Computed values

diffusion of the Ti vacancy along the Σ5 (001) twist grain boundary in rock-salt TiN by PBEsol (remark: not checked against measurements) => segregation energy relative to the same defect in bulk TiN (negative = favourable) -0.89 eV